[r2SCAN meta-GGA] MgZnGa (space group P-6m2): density of states within about 0.2 eV of the Fermi level = 0.290 states/eV per atom, mean Fermi velocity = 11.82 10⁵ m/s
[r2SCAN meta-GGA] ScTiIrNi(110) surface (space group F-43m), 6.6 Å film: work function = 3.98 eV
[r²SCAN+D3(BJ)-ATM] BaTiO3 (space group C2/m), (001) surface, 12.1 Å film: electron affinity = 2.53 eV [lab value: BaTiO3 (phase not stated): electron affinity 3.82 eV (conduction band minimum relative to vacuum)]
[MS0] cubic zirconium vanadate (space group Pa-3), Lu substituting for Zr (Lu_Zr), 1 in 4 (remark: doubtful: it includes the strain energy of another functional's geometry): substitution energy = 2.77 eV
[GGA-PBEsol] CeAu4ZnGa (space group I-4m2): magnetic moment = 0.08 μB/atom
[GGA-PBEsol] Ra2CaBi2 (space group Cc), Sr substituting for Ra (Sr_Ra) (5-fold site), 1 in 12: substitution energy = 0.09 eV
[r2SCAN meta-GGA] Mn2ZnO6 (space group P-31m), neutral Mn vacancy defect (Vac_Mn), 27-atom cell: density of states within about 0.4 eV of the Fermi level = 0.312 states/eV per atom, spin polarisation near the Fermi level = 99.05 %, net spin moment of the cell = 5 μB, largest spin moment on one atom = 2.364 μB
[GGA-PBEsol] Y2Ni2Sn, slab model of the (010) surface, about 11 Å thick, with Au for the outermost Ni: mean distance to the nearest neighbour = 2.649 Å, height between the outermost atoms = 10.86 Å, distance from a replaced site to the nearest atom of the rest of the film = 2.506 Å
[AM05] SrCa3O4 (space group Pm-3m), Ag substituting for Sr, 1 in 4: net spin moment of the cell = 1 μB, largest spin moment on one atom = 0.339 μB
[HSE06 hybrid DFT] SnGe2Si9 (space group Cm): theoretical widest gap near the Fermi level = 0.843 eV, theoretical gap between filled and empty levels = 0.843 eV
[r²SCAN+SOC] Cu2HfS2Se (space group C2/m), (001) surface, 13.3 Å film: ionization potential = 4.60 eV
[r2SCAN meta-GGA] WMoCu2Al8 (space group P312), neutral B interstitial (B_i), 36-atom cell, from the pure elements: formation energy = 0.45 eV